DFT results

Formula & Symmetry & Case & expt. & Functional & Remark & Result \\
\hline
ilmenite-type LiNbO3 & - & - & LiNbO3 (ferroelectric, R3c): optical gap = 3.78 eV (direct, optical absorption) & SCAN & - & computed band gap 4.34 eV \\
CuCl & Fm-3m & - & CuCl (cubic, F-43m): density = 4.14 g/cm³ (298 K) & DFT (PBEsol) & - & density ρ 5.241 g/cm3; mean nearest-neighbour distance 2.503 Å; unit-cell edge length a 5.006 Å; average Cu-site bond length (6 nearest neighbors) 2.503 Å \\
MoCu5 & R-3c & +3% biaxial (0001) strain at constant perpendicular cell length & - & DFT-LDA & - & mean nearest-neighbour distance 2.566 Å; shortest bond length from Cu to its first coordination sphere 2.552 Å; maximum first-shell bond length around copper 2.661 Å \\
ordered Hf0.5Ti0.5O2 & C2 & (001) plane strained biaxially by -1% & - & PET-OMat-S (machine-learned potential) & - & mean atomic volume 12.9 Å³ per atom \\
Zr2VCN2 & P-3m1 & - & - & PET-OMat-S (machine-learned potential) & - & formation energy -1.20 eV atom⁻¹ \\
HgZnSTe & R3m & - & - & DFT-LDA & - & isotropic shear modulus μ (Hill approximation) 20.24 GPa; VRH Young's modulus 55.56 GPa; elastic modulus C11 105.7 GPa; elastic modulus C12 60.68 GPa; elastic modulus C13 50.71 GPa; elastic modulus C33 118.6 GPa \\
ordered Mg0.5Cd0.5Te & I-42d & - & - & rSCAN & doubtful: it includes the strain energy of another functional's geometry & formation energy -0.80 eV atom⁻¹ \\
Al3NP2 & P3m1 & (0001) plane strained biaxially by +3% & - & GW (G₀W₀@PBEsol) & - & computed band gap 0.97 eV \\